DFT results

With DFT-r2SCAN, we obtain for Heusler Ru2MnGa (space group Fm-3m) (remark: without LO-TO splitting) an ω_max(Γ) of 249 cm⁻¹.